| Compound | Symmetry | System | Theory | Result |
|---|---|---|---|---|
| GaAs | P3m1 | Mn substituting for Ga, 1 in 18 | HSE03 | total magnetization of the cell 4 μ_B; maximum site-projected spin moment 4.192 μ_B |
| Cu$_{2}$AlGaS$_{4}$ | P$\bar{3}$m1 | neutral Al vacancy defect, 32-atom cell, from the pure elements | SevenNet-0 (machine-learned potential) | E$_{f}$ 3.87 eV |
| ordered In$_{0.8}$Ga$_{0.2}$P | R3m | - | PBE | effective mass of electrons 0.06 m_0 |
| MoReS$_{3}$Te | P3m1 | Sb substituting for Te, 1 in 4 | PBE+D3(BJ) | lattice parameter along the a axis 3.185 Å; length of lattice vector c 12.62 Å; avg. dopant–NN distance (3 neighbors) 2.797 Å; ΔV$_{atom}$/V$_{atom}$ 0.046 % |
| TiSi | Fm$\bar{3}$m | - | PBE | DOS within ~0.2 eV of E$_{F}$ 0.304 states/eV per atom; average Fermi velocity 3.405 10⁵ m/s |
| TiS$_{2}$ | P$\bar{3}$m1 | sheet, 1 layer | PBE+D3(BJ) | mean nearest-neighbor separation 2.415 Å; thickness d from the bottommost to the topmost atom 2.869 Å; lattice parameter along the a axis 3.365 Å |
| SiS$_{2}$ | - | (110) film, about 14 Å thick, with Te for the outermost S | HSE06 | computed minimum direct energy gap 2.541 eV |
| ReMo₂TaS₈ | Pmm2, No. 25 | - | vdW-DF2 | computed largest gap near E$_{F}$ 0.546 eV; computed ε(lowest unoccupied) − ε(highest occupied) 0.546 eV |
| Y$_{2}$O$_{2}$Se | I4/mmm | - | PBEsol | atomic volume 17.2 Å^3/atom |
| (11$\bar{2}$0)-oriented In$_{2}$NP surface | P3m1 | 3.8 Å film | PBE | computed minimum direct energy gap 1.836 eV |
| Al6SbAs4P | Cm | - | PBEsol | effective mass of electrons 0.16 m_0 |
| ordered Si$_{1.5}$Ge$_{0.5}$C | P3m1 | - | PBEsol | lattice parameter along the a axis 3.277 Å; length of lattice vector c 8.898 Å |